* tetragonal cerium osmium boride CeOs4B4 (space group P4_2/n): PBE mean atomic volume 12.8 Å3/atom
* trigonal Li2PS3 (space group P-31m): r2SCAN ρ 2.22 g/cm^3, decomposition energy ΔE_d (compound minus competing phases) -40 meV atom⁻¹, crystal binding energy relative to isolated atoms 3.59 eV/atom
* trigonal MoHg2P2S2 (space group P3m1): r2SCAN+rVV10 ρ 7.06 g/cm^3, decomposition energy ΔE_d (compound minus competing phases) 29 meV atom⁻¹
* tetragonal lanthanum rhodium silicide LaRh2Si2 (space group I4/mmm): PBE magnetic moment per atom 0.00 μB per atom